amorphous Ga2O3, Ga atom (bonded to 4 O; 3.50 Å from the defect) at interstitial H (charge -1; as a hydroxyl; nearest metals Ga at 2.4 Å, Ga at 2.4 Å, Ga at 2.9 Å, Ga at 3.3 Å and Ga at 3.4 Å) by HSE06 on r²SCAN geometries (remark: such values missed their lab check; a learned potential made the glass; metals trap two of the electrons; includes a lasting rearrangement of the glass) => ⁷¹Ga NMR quadrupolar coupling parameter C_Q -14.5 MHz
gallium zinc oxide (amorphous, 5 Ga per 1 Zn), Ga atom (bonded to 5 O; to 4 O without the defect; 2.35 Å from the defect) at interstitial H (charge +1; as a hydroxyl; nearest metals Ga at 2.3 Å, Ga at 2.4 Å, Ga at 2.7 Å, Ga at 2.9 Å and Ga at 3.1 Å) by LAK on r²SCAN geometries (remark: such values missed their lab check; a learned potential made the glass) => ⁷¹Ga NMR quadrupolar coupling parameter C_Q -10.0 MHz
indium gallium oxide (amorphous, 1 In per 5 Ga), Ga atom (bonded to 4 O; 3.90 Å from the defect) at interstitial H (charge -1; as H on metal; nearest metals Ga at 1.6 Å, Ga at 2.3 Å, Ga at 2.4 Å, Ga at 2.8 Å and Ga at 3.0 Å) by r2SCAN meta-GGA (remark: such values missed their lab check; a learned potential made the glass; usually not the lowest form at this charge) => ⁷¹Ga NMR quadrupolar coupling parameter C_Q -8.4 MHz, quadrupolar asymmetry 0.64
amorphous oxide with a metal composition of In:Ga:Zn = 2:3:1, Ga atom (neighbours O at 1.80, 1.81 and 1.93 Å; H at 1.65 Å; nearest metal Ga at 3.01 Å; 1.65 Å from the defect) at an O vacancy holding one H (charge +1; as H on metal; the missing O was bonded to 1 In, 2 Ga and 1 Zn; nearest metals Ga at 1.8 Å, Zn at 2.2 Å, In at 2.4 Å, Ga at 3.1 Å and Zn at 3.5 Å) by HSE06 on r²SCAN geometries (remark: such values missed their lab check; a learned potential made the glass; includes a lasting rearrangement of the glass) => ⁷¹Ga NMR quadrupolar coupling parameter C_Q -31.2 MHz, quadrupolar asymmetry 0.35
gallium zinc oxide (amorphous, 2 Ga per 1 Zn), Ga atom (bonded to 4 O; 3.13 Å from the defect) at interstitial H (charge +1; as a hydroxyl; nearest metals Ga at 2.4 Å, Zn at 2.5 Å, Ga at 2.6 Å, Ga at 3.0 Å and Ga at 3.1 Å) by LAK on r²SCAN geometries (remark: such values missed their lab check; a learned potential made the glass) => ⁷¹Ga NMR quadrupolar coupling parameter C_Q -8.8 MHz
indium gallium oxide (amorphous, 2 In per 1 Ga), Ga atom (neighbours O at 1.82, 1.85 and 1.86 Å; H at 1.63 Å; nearest metal Ga at 3.10 Å; 1.63 Å from the defect) at an O vacancy holding two H (charge 0; as two H on metals; the missing O was bonded to 2 In and 2 Ga; nearest metals Ga at 2.0 Å, Ga at 2.0 Å, In at 2.6 Å, In at 2.6 Å and Ga at 3.5 Å) by HSE06 on r²SCAN geometries (remark: such values missed their lab check; a learned potential made the glass) => ⁷¹Ga NMR quadrupolar coupling parameter C_Q 13.0 MHz, quadrupolar asymmetry 0.60
amorphous oxide with a metal composition of In:Ga:Zn = 1:4:1, Ga atom (neighbours O at 1.87, 1.88 and 1.90 Å; H at 1.59 Å; nearest metal In at 2.97 Å; 1.54 Å from the defect) at an O vacancy holding one H (charge -1; as H on metal; the missing O was bonded to 3 Ga; nearest metals Ga at 1.5 Å, Ga at 2.1 Å, Ga at 2.4 Å, Ga at 3.7 Å and Ga at 3.8 Å) by LAK on r²SCAN geometries (remark: such values missed their lab check; a learned potential made the glass; metals trap two of the electrons, and in HSE06 such forms are almost never as stable as charge +1) => ⁷¹Ga NMR quadrupolar coupling parameter C_Q 26.4 MHz, quadrupolar asymmetry 0.89
amorphous In-Ga-Zn oxide (In:Ga:Zn = 1:2:1), Ga atom (bonded to 5 O; to 4 O without the defect; 2.34 Å from the defect) at interstitial H (charge -1; as a hydroxyl; nearest metals Ga at 2.3 Å, Ga at 2.3 Å, Zn at 2.8 Å, Zn at 3.0 Å and In at 3.0 Å) by LAK on r²SCAN geometries (remark: such values missed their lab check; a learned potential made the glass; metals trap two of the electrons, and in HSE06 such forms are almost never as stable as charge +1; includes a lasting rearrangement of the glass) => ⁷¹Ga NMR quadrupolar coupling parameter C_Q 17.3 MHz